{"formula": "the reaction MeCpH* → (MeCp)* + H* on Ru(0001)", "case": "MeCpH: 1-methylcyclopentadiene", "xc": "r²SCAN+rVV10//rev-vdW-DF2", "remark": "not checked against measurements", "energy of reaction with all species adsorbed separately [eV]": -0.73}
{"formula": "dissociation of adsorbed CH3I into adsorbed CH3 and I on Mo(321)", "xc": "RPBE//rev-vdW-DF2", "remark": "not checked against measurements", "energy of reaction with all species adsorbed separately [eV]": -2.23}